DFT results

cadmium magnesium zinc telluride (CdMg2ZnTe4) in Pmm2 by optB88-vdW (remark: doubtful: it includes the strain energy of another functional's geometry) → energy of mixing ΔE_mix (reference states: CdZn3Te4 and CdMg3Te4, both in space group Pmm2) 5.634 meV/atom